MoHg7Tl16Te16 (space group Cm, #8) | r2SCAN+rVV10 | E_form: -0.19 eV/atom
Ba4B11O20F (space group Cmc21, #36) | r²SCAN | E_form: -2.90 eV/atom
InCo8B15O32 (space group P1, #1) | r2SCAN+U | E_form: -2.17 eV/atom
AlGa15Cu32Sc16 (space group Im-3m, #229), without spin polarization | r²SCAN | E_form: -0.40 eV/atom